First-principles data

| compound | symmetry | system | functional | remark | tungsten–oxygen distance for the 3 closest oxygen neighbors [angstrom] | longitudinal force constant ΦL(W–O) for the 3 O atoms nearest to W [eV/Å²] | W–O distance (4th nearest O atom) [angstrom] | k_stretch(W–O) for the 4th nearest O [eV/Å²] | W–O distance (5th nearest O atom) [angstrom] | k_stretch(W–O) for the 5th nearest O [eV/Å²] |
|---|---|---|---|---|---|---|---|---|---|---|
| ZnInGaO₄ (zinc indium gallium oxide) | R3m, No. 160 | W_Zn center, ordered approximant, net defect charge +4 e | HSE | its small supercell probably lowers the symmetry | 1.79 | 33.4 | 1.81 | 27.9 | 2.30 | -1.2 |